Simulation summary

1. La3ScMg4 (P4/mmm, No. 123): r2SCAN meta-GGA 5d-projected local density of states at the Fermi level per eV per lanthanum atom 1.19, 4f-projected local density of states at the Fermi level per eV per lanthanum atom 0.11, 3d-projected local density of states at the Fermi level per eV per scandium atom 1.25
2. KHgAs (P63/mmc, No. 194): r²SCAN+rVV10 elastic stiffness constant C11 93.1 GPa, elastic stiffness constant C12 40.1 GPa, elastic stiffness constant C13 11.7 GPa, elastic stiffness constant C33 30.0 GPa, elastic stiffness constant C44 14.7 GPa